Computed values

Within r²SCAN+rVV10, Cs2S3 (dicesium trisulfide) (Cmc21) (+3.6% shear, axes [010] and [001]) is found to have an electron effective mass of 0.65 m_e.